Calculated properties

PBE run on Mn2CuCoGe2 [P-6m2], +0.8% uniaxial strain along [1-100] finished: density of states within about 0.2 eV of the Fermi level = 0.719 states/eV per atom, spin polarisation near the Fermi level = -15.57 %, largest spin moment on one atom = 2.888 μB, energy relative to the unstrained cell = 0.337 meV/atom, uniaxial stress, positive in tension = 1.235 GPa
RPBE run on zirconium vanadium ruthenium silicide Zr2VRu3Si3 [Amm2], +3.6% shear deformation between [100] and [010] finished: density of states within about 0.2 eV of the Fermi level = 0.616 states/eV per atom, spin polarisation near the Fermi level = 24.50 %, largest spin moment on one atom = 1.086 μB
LDA run on TiSnSSe3, two-dimensional (2D) nanosheet, uniaxial strain εxx = +2%, x ∥ shortest lattice vector finished: density of states within about 0.2 eV of the Fermi level = 0.231 states/eV per atom, energy relative to the unstrained cell = 2.879 meV/atom, uniaxial stress, positive in tension = 1.139 N/m
revTPSS run on lead hafnium niobium oxide Pb2HfNbO6 [Pmm2] finished: density of states within about 0.2 eV of the Fermi level = 0.350 states/eV per atom